DFT results

| Crystal | Symmetry | Case | Method | Remark | Result |
|---|---|---|---|---|---|
| ZrTlTe$_{2}$ | P3m1 | (0001) surface | r2SCAN+rVV10 | - | specific surface energy 0.24 J/m^2 |
| GaP:Mg ([Mg] = 1×10¹³ cm⁻³, ε = +0.5%) | - | - | VASP (r2SCAN) | - | dopant ionisation energy 45.5 meV; square root of the mean-square radius 2.47 nm; temperature at which carriers freeze out 51.7 K |
| WSe$_{2}$–WS$_{2}$ alloy (30% WS$_{2}$) doped with Nb to 10^19.2 cm⁻³ and grown at 650 °C at anion share 0.7 | - | - | Our DFT code (r2SCAN) | - | log₁₀ of the hole density in cm⁻³ 18.76; dopant supersaturation -0.636 eV |
| KPt2 | P6/mmm | - | PBE | - | maximum local magnetic moment 0.37 Bohr magnetons; J$_{s}$ 0.12 T; absolute DOS spin polarization at E$_{F}$ 48 %; E(lowest non-FM order) − E(FM) -0.1 meV per magnetic atom |
| glaserite-type V$_{2}$ScK$_{3}$O$_{8}$ | - | - | HSE06 | - | computed smallest direct gap 4.80 eV |
| BeSiO3 | Aem2 | - | PBEsol | - | ρ 2.67 g/cm³ |
| RhCeSb | Pnma | - | r2SCAN | - | enthalpy of formation -1.09 eV/atom |
| perovskite-type Rh$_{3}$LaB | - | - | r2SCAN | - | ρ 9.86 g/cm³; energy above the lowest-energy combination of other phases -38 meV/atom; cohesive energy 6.02 eV/atom; DOS at the Fermi level 0.57 per eV per atom |
| AlScF$_{6}$ | R-3 | - | PBEsol | - | enthalpy of formation -3.77 eV/atom |
| Bi$_{2}$InMnHf$_{2}$ | P4/mmm | - | r2SCAN | - | enthalpy of formation -0.04 eV/atom |
| Al$_{3}$AuRu$_{2}$ | P4/mmm | - | r2SCAN | - | net magnetization 0.00 Bohr magnetons per atom |
| ZnS–ZnSe alloy (50% ZnSe) doped with Na to 10^17 cm⁻³, grown at 775 °C, anion share 1 and a hydrogen partial pressure of 10^−1 bar, with a post-growth anneal at 500 °C | - | - | Our DFT code (r2SCAN) | hydrogen from H2 or its compound with the anion, whichever gives it the lower chemical potential | log₁₀ of the hole density in cm⁻³ 16.94; dopant supersaturation -0.238 eV |
| Li$_{4}$AsCl | I4$_{1}$/amd | - | r2SCAN | - | ρ 2.10 g/cm³; energy above the lowest-energy combination of other phases 78 meV/atom; cohesive energy 2.91 eV/atom |
| SnS–SnSe alloy (25% SnSe) doped with Na to 10^18.4 cm⁻³ and grown at 300 °C at anion share 1 | - | - | VASP (PBEsol with hybrid band edges) | an upper limit | log10 of the number of compensating elementary charges per cm³ 12 |
| Re$_{2}$DySiC | Cmcm | - | r2SCAN | - | volume 15.4 Å3/atom |
| Al-doped 4H-SiC (10^17.5 cm⁻³) grown at 1450 °C with an anion share of 1 | - | - | Our DFT code (r2SCAN) | an upper limit | log10 of the number of compensating elementary charges per cm³ 12 |